Formula  Symmetry  Theory  Density [g/cm³]  Energy above competing phases [meV/atom]  Cohesive energy [eV/atom]  States at Fermi level [per eV per atom]
Co3Ir  P63/mmc  r2SCAN meta-GGA  13.00  16  5.31  0.76